C54-titanium disilicide (001) surface, 6.4 Å film by GGA-PBE => electronic DOS in a window of about ±0.2 eV centered on the Fermi energy 0.916 states/eV per atom
TiCrN2 (space group No. 123) by GGA-PBEsol => electronic DOS in a window of about ±0.2 eV centered on the Fermi energy 0.403 states/eV per atom, Fermi-surface average of vF 4.908 10⁵ m/s, spin polarization near the Fermi level 5.66 %, largest on-site spin moment 2.036 Bohr magnetons
ordered Ta0.5Nb0.5Ru (110) surface (space group No. 123), 8.5 Å film by GGA-PBE => electronic DOS in a window of about ±0.2 eV centered on the Fermi energy 0.980 states/eV per atom
MnCuCdAl (110) surface (space group No. 99), 6.0 Å film by GGA-PBEsol => electronic DOS in a window of about ±0.2 eV centered on the Fermi energy 0.731 states/eV per atom, spin polarization near the Fermi level -27.67 %, largest on-site spin moment 3.374 Bohr magnetons
AgAl3 (001) surface (space group No. 12), 14.4 Å film by GGA-PBEsol => electronic DOS in a window of about ±0.2 eV centered on the Fermi energy 0.347 states/eV per atom
TaWN2 (11-20) surface (space group No. 156), 4.5 Å film by GGA-PBEsol => electronic DOS in a window of about ±0.2 eV centered on the Fermi energy 0.365 states/eV per atom
AuAg3 (space group Pmmn), (001) surface, 14.9 Å film by GGA-PBE (remark: doubtful: the k-mesh, or the interpolation on it, may be too coarse) => electronic DOS in a window of about ±0.2 eV centered on the Fermi energy 0.260 states/eV per atom
TiTa3NbC5 (010) surface (space group No. 44), 4.4 Å film by GGA-PBE (remark: doubtful) => electronic DOS in a window of about ±0.2 eV centered on the Fermi energy 0.399 states/eV per atom
WGeSi, (110) slab, about 9 Å thick by LDA => electronic DOS in a window of about ±0.2 eV centered on the Fermi energy 0.596 states/eV per atom
Hf2Zr2C3N (11-20) surface (space group No. 166), 4.9 Å film by LDA => electronic DOS in a window of about ±0.2 eV centered on the Fermi energy 0.477 states/eV per atom
NiSi (nickel monosilicide) (space group No. 59), (001) face, 14.0 Å film by rVV10 => electronic DOS in a window of about ±0.2 eV centered on the Fermi energy 0.396 states/eV per atom
AlCu, (11-20) slab, about 10 Å thick by r2SCAN+D3(BJ) => electronic DOS in a window of about ±0.2 eV centered on the Fermi energy 0.268 states/eV per atom
YRu2Si2 (100) surface (space group No. 139), 4.1 Å film by GGA-PBEsol => electronic DOS in a window of about ±0.2 eV centered on the Fermi energy 0.994 states/eV per atom
MoPtS3Se (space group Pm) by optB88-vdW => electronic DOS in a window of about ±0.2 eV centered on the Fermi energy 0.307 states/eV per atom, largest on-site spin moment 0.117 Bohr magnetons
ordered K0.5Na0.5Au (space group No. 123) by RPBE => electronic DOS in a window of about ±0.2 eV centered on the Fermi energy 0.139 states/eV per atom
TiIrSi2 (100) surface (space group No. 31), 7.9 Å film by GGA-PBEsol => electronic DOS in a window of about ±0.2 eV centered on the Fermi energy 0.585 states/eV per atom